DFT results

Calculations on the V_Ge–As_Ge complex in diamond-cubic germanium (at the measured lattice, charge 0, spin 1/2, about Cs symmetry, nucleus: Ge with 4 Ge at 2.44 to 2.47 Å, 4.19 Å from the atom with the most spin, mean of 2 alike) with PBEsol on HSE06 geometries (remark: probably depends on the cell's size; sensitive to the k-mesh) yield a net spin on the atom (in its Voronoi cell) of 0.031 electrons.
With r2SCAN molecular dynamics, we obtain for the recoil ejection of TiO2 from the surface of initially clean TiN(100) with 5.6/nm² of its N exchanged for O (single trajectory, E_recoil = 17.42 eV, TiO2 with its bridging ligands kicked collectively along the outward normal, 3 Ti–N + 8 O–Ti bonds to the surface, Ti depth 0.27 Å below the top atom, cell area 0.71 nm², 0 K) a greatest force pulling the TiO2 back of 6.39 eV/Å, a rise of the TiO2 at the greatest force of 1.55 Å, an angle of its flight from the normal (as the TiO2 comes clear) of 8 degrees, a kinetic energy of its lateral motion (as the TiO2 comes clear) of 0.03 eV, a kinetic energy of its rotation and vibration (as the TiO2 comes clear) of 2.46 eV and a kinetic energy of the slab (as the TiO2 comes clear) of 0.83 eV.
With RPBE, we obtain for diffusion of the pair of substitutional S and a vacancy on Si sites along the Σ5 (210)[001] symmetric tilt grain boundary in fluorite NiSi2 (remark: not checked against measurements) a migration barrier (along [001]) of 1.42 eV, a migration barrier (along [1-20]) of 1.42 eV, a migration barrier in the easiest direction minus the bulk's of 0.05 eV and a migration barrier in the easiest direction minus the bulk's, plus the segregation energy of -0.86 eV.
Calculations on the recoil ejection of O from the surface of surface obtained by adding 1.1 O atoms per nm² to bare Al(110) (PKA: outermost O with 3 O–Al bonds to the surface, direction: outward normal, cell: 0.90 nm², temperature: 0 K) with PBEsol on r2SCAN geometries (remark: the same calculation in r2SCAN missed its lab check on differences between elements' cohesive energies) yield a frozen-atom removal energy (to take neutral O far away with every atom frozen) of 7.50 eV.